O vacancy near the interface of orthorhombic HfO2(100) on amorphous SiO2, 3.0 Å into the amorphous SiO2 from interface 1, at a site bonded to 2 Si by r2SCAN (remark: one site in one model; a metastable level in HSE06; the same calculation in HSE06 missed its lab check) => E(+2/+1) − E_v, orthorhombic HfO2 1.80 eV, E(+1/0) − E_v, orthorhombic HfO2 1.11 eV